Simulation summary

HSE06 run on monoclinic RuTa5 (space group C2/m, No. 12), -3% uniaxial strain along [010] finished: cell volume per atom = 17.0 Å3/atom
OFR2 run on tetragonal CaPbRh2Tl (space group I4mm, No. 107), at 5 GPa finished: cell volume per atom = 21.1 Å3/atom
PBEsol run on tetragonal Al2GaN3 (space group I-4m2, No. 119), +1.6% uniaxial strain along [100] finished: cell volume per atom = 10.9 Å3/atom
PBEsol run on monoclinic ordered In0.25Al0.75P0.5Sb0.5 (space group Cm, No. 8), -1% biaxial strain in the (001) plane finished: cell volume per atom = 25.3 Å3/atom